Simulation summary

According to DD-r2SCAN, a defect pair of substitutional Au and substitutional Ga (Au_Si–Ga_Si) in c-elemental silicon (net spin 1 μB at charge -1 and 0 μB at charge -2) has a ΔQ (-1/-2) of 2.21 amu^½ Å and a largest atomic displacement between the -1 and -2 charge states of 0.11 Å.
At the hybrid DFT (HSE06) level, a Ge vacancy near the interface of pseudomorphic Si on Si0.75Ge0.25(001) (7.5 Å into the Si0.75Ge0.25 from interface 1, at a site bonded to 2 Ge + 2 Si) (remark: one site in one model; a nearby site is lower; a lower state of another sort isn't counted; includes a wider rearrangement of the stack; this method missed its lab check) shows a thermodynamic charge transition level ε(-1/-2) referenced to the Si0.75Ge0.25 valence band maximum of 0.76 eV, an E_C − E_t (-1/-2, Si0.75Ge0.25) of 0.25 eV, a defect level (-1/-2) above E_V of silicon of 0.92 eV and a separation of the Si conduction-band bottom from the -1/-2 charge-state transition level, E_CBM − ε of 0.06 eV.
At the level of a mean-field microkinetic model on rev-vdW-DF2 (worse than guessing on published processes), thermal ALD of W on W(110) from W(C6H6)2, then H2O2 (doses: 10 Pa for 2 s then 100 Pa for 10 s, with 5 s purges) (remark: this model missed its lab check; the model has no sink for the precursor's carbon, so any that stays limits growth; saturation is unsure, as dense layers rebuild the surface; no growth of W, with solid W17O47 favoured; that may be false, as this functional puts deposition too far uphill; the lack of growth may be false, as a ligand can't leave in the model) shows a net growth per cycle (GPC) of W at 100 °C of 0.00 atoms/nm², a net growth per cycle (GPC) of W at 200 °C of 0.00 atoms/nm² and a net growth per cycle (GPC) of W at 300 °C of 0.00 atoms/nm².
At the DFT (r2SCAN) level, an O atom (bonded to 2 Ga; 3.95 Å from the defect) at an O vacancy (charge +2; the missing O was bonded to 3 Ga and 1 Zn; nearest metals Zn at 2.3 Å, Ga at 2.4 Å, Ga at 2.5 Å, Ga at 2.6 Å and Ga at 3.2 Å) in amorphous Ga-Zn-O with Ga:Zn = 5:1 (remark: not checked against measurements; a learned potential made the glass; includes a lasting rearrangement of the glass; without the cell's charged background, about 0.2 eV higher per unit of positive charge; with the core hole its sign may differ) shows an initial-state O 1s core-level shift (CLS) from the mean O binding energy in the defect-free film of -0.82 eV and a change in the atom's initial-state O 1s binding energy on introducing the defect of 0.09 eV.
At the PBEsol with a finer k-mesh on r2SCAN+rVV10 geometries level, a wurtzite Al0.86Sc0.14N(0001) thin-film capacitor with its top and bottom Ta(111) electrodes shorted together (8 cation planes thick, ordered alloy with zigzag chains of the rarer cation, bcc Ta strained to fit the film, abrupt single-domain model) (remark: the same calculation in r2SCAN+rVV10 missed its lab check; an electrode reconstructed; includes any change in the interface's bonding) shows an n-type Schottky barrier for P away from the electrode relative to P toward it of 0.09 eV.
According to DFT (r2SCAN), an In atom (bonded to 6 O; 3.39 Å from the defect) at interstitial H (charge -1; as H on metal; nearest metals In at 1.8 Å, In at 1.9 Å, In at 2.1 Å, Zn at 3.1 Å and In at 3.4 Å) in amorphous In-Zn-O with In:Zn = 5:1 (remark: not checked against measurements; a learned potential made the glass; the structure isn't a minimum in HSE06; usually not the lowest form at this charge; without the cell's charged background, about 0.2 eV higher per unit of positive charge; with the core hole its sign may differ) has an initial-state In 1s core-level shift (CLS) from the mean In binding energy in the defect-free film of -0.15 eV and a change in the atom's initial-state In 1s binding energy on introducing the defect of -0.02 eV.
According to hybrid DFT (HSE06), a defect pair of a C substitutional on O and a missing O atom (C_O–v_O) in β-gallia (on the O site with 4 Ga neighbours at a mean 2.01 Å and the O site with 3 Ga neighbours at a mean 1.87 Å, net spin 1 μB at charge +3 and 0 μB at charge +2) (remark: one charge is never the lowest (negative U); the pair isn't bound at some charges) has a (3+/2+) level relative to the valence band maximum of 1.16 eV and a (3+/2+) level's depth below the conduction band minimum of 3.05 eV.
According to HSE06 on r2SCAN geometries, an O atom (bonded to 2 Ga and 1 Zn; 2.78 Å from the defect) at an O vacancy holding two H (charge 0; as two H on metals; the missing O was bonded to 2 Ga and 1 Zn; nearest metals Ga at 1.8 Å, Ga at 1.9 Å, Zn at 2.4 Å, Zn at 2.6 Å and Ga at 3.4 Å) in amorphous Ga-Zn oxide (Ga:Zn = 1:1) (remark: such values missed their lab check; a learned potential made the glass; includes a lasting rearrangement of the glass) has an oxygen-17 quadrupolar coupling C_Q of 4.10 MHz.
At the hybrid DFT (HSE06) level, oxygen vacancy near the a-La2O3/a-SiO2 interface (6.0 Å into the amorphous SiO2 from interface 1, at a site bonded to 2 Si) (remark: one site in one model; this method missed its lab check) shows an isotropic Si-29 hyperfine coupling constant of the atom with the largest spin density, charge state +1 of -1256.8 MHz.
According to PBEsol on HSE06 geometries, an Ir substitutional on Zn (Ir_Zn) in wurtzite zinc monoxide (#186) (charge +1, spin 1, about Cs symmetry, nucleus: Zn with 4 O at 1.96 to 1.97 Å, 3.43 Å from the atom with the most spin, mean of 2 alike) has a ⁶⁷Zn electric quadrupole coupling e²qQ/h of 4.31 MHz and a net unpaired spin inside the atomic Voronoi polyhedron of 0.014 electrons.
At the HSE06 + one-dimensional multiphonon theory level, a defect pair of a missing Si atom and interstitial O (v_Si–O_i) in zinc-blende SiGe (an ordered alloy, net spin 0 μB at charge 0 and 1 μB at charge -1) (remark: the same atoms are lower as another defect; from an extrapolated curve; other routes probably dominate; such values missed their lab check badly, and real capture can be far faster) shows a direct multiphonon electron capture cross-section at 300 K, charge state 0 of 1.5e-19 cm², a direct multiphonon electron capture cross-section at 150 K, charge state 0 of 1.3e-22 cm², a direct multiphonon electron capture cross-section at 450 K, charge state 0 of 3.7e-18 cm², a nonradiative electron capture coefficient at 300 K, direct multiphonon emission, for a center initially in charge state 0 of 3e-12 cm³/s and an apparent activation energy for thermally activated electron capture, from σ_n(T) near 300 K, capture at charge 0 of 0.23 eV.
According to PBEsol ΔSCF on r2SCAN geometries, an O atom (bonded to 4 Al at 1.87 to 2.10 Å; 5.4 Å into the amorphous Al2O3 from the electrode's outer plane) in a stack of TaN(001)/a-Al2O3/TaN(001) stack (remark: atoms' shifts narrowly missed their lab check; one small model of the interface; the stack has a lower, rebuilt form; the oxide's binding energies are probably too high) has an O 1s BE (vs. E_F, calibrated to one measured line) of 532.58 eV.
According to r2SCAN+rVV10, the etch step (*O)SiCl3 + HCl(g) + H2O(g) → *OH + H2O(g) + SiCl4(g) (HCl breaking the last Si-O back bond, with H2O as the proton's relay; once the site has reacted with 1 HCl) on α-quartz SiO2(0001) with 9.7 geminal silanols per nm² (1.44 nm² cell) (remark: a proton is already shared or passed in the adsorbed state) has a zero-point vibrational energy (ZPVE) correction to the barrier height from the adsorbed state of -0.19 eV and a ZPE contribution to E_coads of both molecules before reaction of 0.23 eV.
According to DD-r2SCAN, a defect pair of a F substitutional on O and a Lu substitutional on Hf (F_O–Lu_Hf) in monoclinic hafnium dioxide (in its lowest form at each charge) (remark: not checked against measurements) has a relaxation volume ΔV_rel of the 0 charge state of 4.8 Å³, a biaxial strain coefficient of the formation energy, (001) plane, tensile strain positive, charge state q = 0 of -81 meV/% and a formation energy change per unit tensile strain under [100] uniaxial stress, defect charge 0 of -36 meV/%.
At the DFT (r2SCAN) level, diffusion of the pair of substitutional Sn and a vacancy on Al sites along the Σ5 (310)[001] symmetric tilt grain boundary in CsCl-type IrAl (remark: not checked against measurements) shows a migration energy barrier in the [001] direction of 2.18 eV, a migration energy barrier in the [1-30] direction of 4.92 eV, a lowest-direction migration energy relative to bulk of -0.36 eV and a migration barrier in the easiest direction minus the bulk's, plus the segregation energy of -2.01 eV.
At the r2SCAN molecular dynamics level, a recoiling N atom in trisilicon tetranitride (β-Si3N4 structure, on a threefold axis, bonded to 3 Si, 182-atom cell at 0 K, kicked about 3° off the line of one of its bonds, towards that neighbour, 3° from pointing at a bonded neighbour, 87° from the c axis, on a line that passes 0.1 Å from the Si atom 1.7 Å ahead) (remark: not checked against measurements; a lower window of damage may have been missed; from the kinematics of one head-on collision with a free atom) shows an E_min of H ions to transfer E_d (any surviving defect) of 196 eV, an E_min of He ions to transfer E_d (any surviving defect) of 71.0 eV, an E_min of B ions to transfer E_d (any surviving defect) of 49.9 eV, an E_min of F ions to transfer E_d (any surviving defect) of 50.2 eV, an E_min of Ar ions to transfer E_d (any surviving defect) of 63.9 eV and an E_min of As ions to transfer E_d (any surviving defect) of 92.5 eV.
According to HSE06 ΔSCF, an added Sn atom (bonded to 6 O at 2.02 to 2.29 Å; 7.0 Å into the amorphous InGaZn4O7 from the interface) at Sn on Zn's site with added H (charge +3; 6.2 Å into the amorphous InGaZn4O7 from the interface) in a stack of amorphous Al2O3 on amorphous InGaZn4O7 (remark: atoms' shifts narrowly missed their lab check; one small model of the interface; includes a wider rearrangement of the stack) has a Sn 3d5/2 core-level binding energy referenced to the a-InGaZn4O7 VBM (calibrated against one experimental line) of 484.99 eV.
At the r2SCAN+rVV10 level, the (111) surface of CoSi2, terminated by a Si-Co-Si trilayer and initially bare, after adsorbing 12.8 Br per square nanometre (1.10 nm² cell) (remark: a rebuilt layer, which a real surface needn't reach) shows a mean Bader charge on the unmodified surface, lifted Si bonded to 3 added Br of 0.41 e and a mean q_Bader(Si) after modification, lifted surface Si bonded to 3 added Br atoms of 1.92 e.
According to r2SCAN on r2SCAN+rVV10 geometries, one NH3 molecule in amorphous SiO_x network with stoichiometry x = 1.5 (represented by Si44O66) (remark: not checked against measurements; the glass is a bond-switching model) has a dissolution energy at the most favourable site (referenced to the free gas, negative for binding, 5-cell median) of -0.45 eV.
According to rev-vdW-DF2//r2SCAN+rVV10, the reaction Ag(py)* + Cl* → Ag vacancy + AgCl(py)(g) (py = pyridine) at a top Ag atom (originally bonded to 4 Cl) on AgCl(100) (1.81 nm² cell) (remark: not checked against measurements; the whole slab distorted, so it may not be the real surface) has a desorption energy of the volatile etch product of 1.69 eV.
At the DD-PBE0 on HSE06 geometries level, the Bi–vacancy pair (E center) (Bi_Ge–v_Ge) in diamond-cubic germanium (#227) (at the measured lattice, charge -2, spin 1/2, about Cs symmetry, nucleus: Ge with 3 Ge at 2.47 to 2.52 Å, with the most spin, mean of 2 alike) (remark: probably depends on the cell's size; sensitive to the k-mesh) shows a net unpaired spin inside the atomic Voronoi polyhedron of 0.129 electrons.
At the harmonic transition-state theory on optB88-vdW//rev-vdW-DF2 level, RhH(CO)4(ads) → Rh(CO)4(ads) + H(ads) on Rh(111) at a NH precoverage of 6.0 nm⁻² (1.01 nm² cell) (remark: the same calculation in rev-vdW-DF2 missed its lab check on clean surfaces' barriers; the layer rearranges into a higher form than its reference, and a lower one may exist; may be too fast, as any rise to the separated fragments isn't counted) shows a log10 of the reactive sticking probability at 300 °C, assuming no blocking by the layer of 0.0.
According to harmonic transition-state theory on rev-vdW-DF2, the reaction cyclo[CCHCHCHCH]* → cyclo[CCCHCHCH]* + H* on Si/Ti-terminated C54-TiSi2(131) (axes a < b < c) (remark: this method missed its lab check on barriers) has a log10 of the forward rate coefficient in s⁻¹ at 200 °C of 4.8, a log10 of the forward rate coefficient in s⁻¹ at 300 °C of 6.3, a log10 of the forward rate coefficient in s⁻¹ at 400 °C of 7.3 and a log10 of the reverse rate coefficient in s⁻¹ per surface site at 300 °C, for unit coverages of the reacting species of 5.7.
At the r2SCAN+rVV10//rev-vdW-DF2 level, the reaction cyclo[C(CHCH3)CHCHCHCH]* → cyclo[C(CHCH2)CHCHCHCH]* + H* on Ni/Si-terminated NiSi(010) (axes b < a < c) (remark: the same calculation in rev-vdW-DF2 missed its lab check) shows an activation barrier relative to the adsorbed reactant of 1.39 eV and an E_a,app (from the gas-phase reactant) of -2.28 eV.
According to PBEsol on rescaled r2SCAN geometries, a free-standing 1.17 nm thick (001) film of TaAs (I41md) (8 atomic layers, unlike faces with the top one Ta-terminated, with 8.4 H atoms/nm² adsorbed in an ordered layer on the top face) has an electronic density of states D(E_F) per atom of the conducting material of 0.487 states/(eV atom).
At the rev-vdW-DF2 level, an adatom of chlorine on the TaSi2(10-12) surface terminated by silicon atoms (1.0 Cl atoms/nm², most stable site) (remark: this method missed its lab check on pure metals; a host atom moved far off its site) shows a Cl adsorption energy relative to gas-phase HCl − ½ H2, negative when exothermic of -1.37 eV.
At the PBEsol ΔSCF on HSE06 geometries level, an O atom (bonded to 1 Si at 1.60 Å and 1 In at 2.08 Å with an angle of 135°; 2.4 Å from the defect's centre; 0.7 Å into the amorphous SiO2 from the interface) at interstitial H (charge +1; 0.6 Å into the amorphous InGaZnO4 from the interface) in a stack of a-SiO2-coated a-InGaZnO4 (model structure 2) (remark: atoms' shifts narrowly missed their lab check; one small model of the interface; atoms move off their sites) shows an E_B(O 1s, with defect) − E_B(O 1s, same atom without defect) of 0.90 eV, a contribution of initial-state effects to the oxygen 1s XPS shift compared with the same atom without the defect of 1.05 eV and a final-state (screening) contribution to the O 1s binding energy shift relative to the same atom in the defect-free structure of -0.15 eV.
According to DFT (r2SCAN), F-43m InAs containing 2.8×10²⁰ cm⁻³ of N_As defects (1.56% of As sites) (periodic array of neutral dopants, at the undoped r2SCAN+rVV10 lattice) (remark: not checked against measurements) has a mean normal strain (ε_xx + ε_yy + ε_zz)/3 on freeing the cell of -0.282 %, a linear lattice dilation per unit dopant density of -10.17 Å³ and a calculated band gap change due to dopant-induced lattice strain alone of 0.047 eV.
According to PBEsol ΔSCF on r2SCAN+rVV10 geometries, an N atom (bonded to 2 C and Hf) of intact adsorbed Hf(NMe2)4 on clean 4H-SiC (11-20) (coverage 0.93 per nm²) (remark: its lab check passed, but had no case like this; partly dissociated, with a bond stretched by over 18%) has a binding energy E_b of the nitrogen 1s level with respect to the vacuum level of the surface without adsorbates (calibrated to one measured line) of 404.54 eV.
According to r2SCAN with a full core hole, an O atom (neighbours Ga at 1.79 Å (which has 4 O), Ga at 1.88 Å (4 O), Zn at 1.94 Å (4 O)) in amorphous Ga-Zn oxide (Ga:Zn = 2:1) (defect-free, quenched sample 8, 1 eV broadening, energy scale calibrated to ZnO's measured peak) (remark: such values missed their lab check; a learned potential made the glass) has a photon energy at which the O K-edge absorption cross section first reaches 0.25 Mb of 532.64 eV, an absorption-weighted mean photon energy ⟨E⟩ at the O K edge from 528 to 548 eV of 538.66 eV, an O K-edge XAS peak position (1st of 2 peaks) of 536.0 eV and an O K-edge photoabsorption peak location (no. 2 of 2) of 544.0 eV.
At the HSE06 ΔSCF on r2SCAN+rVV10 geometries level, a surface Al atom (bonded to 3 N, and to As of the adsorbate; 0.1 Å below the adsorbate-free surface's top heavy atom) beside intact adsorbed AsH3 on bare AlN(10-10) (coverage 1.08 per nm²) (remark: its lab check passed, but had no case like this; its calibration, in a metal, may not carry over; at best metastable, as a reacted form is lower) shows a binding energy E_b of the aluminum 2p3/2 level with respect to the vacuum level of the surface without adsorbates (calibrated to one measured line) of 77.89 eV.
According to r2SCAN-D4//ωB97X-D3(BJ), the gas-phase dissociative electron attachment e⁻ + Sb(OH)(OiPr)2 → Sb(OiPr)2 + OH⁻ (remark: not checked against measurements) has a thermochemical threshold at 0 K of 2.13 eV.